With HSE06, we obtain for Zn2SnGeP4 (space group I-4, #82) ([100], [001] shear strain component = +1.2%) a calculated E_gap of 1.83 eV.

Calculations on Ba2PdO4 (space group Cmmm) with PBEsol (remark: doubtful: the gap is so narrow that the bands may be crossed or inverted) yield a calculated E_gap of 0.05 eV.

With HSE06, we obtain for ZrMoCN (space group P31m, #157) a calculated E_gap of 0.00 eV.

Calculations on FeCuN (space group P4/nmm, #129) (under an applied pressure of 12 GPa) with r²SCAN yield a calculated E_gap of 0.00 eV.

With HSE06, we obtain for Pb3Hg2Se3Te2 (space group Cm) (on the lattice of Cd3Hg2Se3Te2) a calculated E_gap of 1.27 eV.

With HSE12s, we obtain for Pb2Zn2BiSbF2 (space group P4mm, #99) a calculated E_gap of 0.00 eV.

With HSE06, we obtain for Nb2W3Mo4 (space group P-3m1, #164) ((0001) in-plane biaxial strain of +0.5%) a calculated E_gap of 0.00 eV.

Calculations on Sr2OTe (space group P4/nmm, #129) with HSE06 yield a calculated E_gap of 2.84 eV.

With r²SCAN, we obtain for In3Al2PSb4 (space group R3m, #160) ((0001) in-plane biaxial strain of +2%) a calculated E_gap of 0.00 eV.

With HSE06, we obtain for InScSeTe2 (space group R-3m, #166) a calculated E_gap of 0.68 eV.

With HISS, we obtain for RhGaS (space group Pmn21, #31) (+2% [010] uniaxial strain) a calculated E_gap of 1.04 eV.

With rVV10, we obtain for ZrSnPtS6 (space group P3m1, #156) a calculated E_gap of 0.51 eV.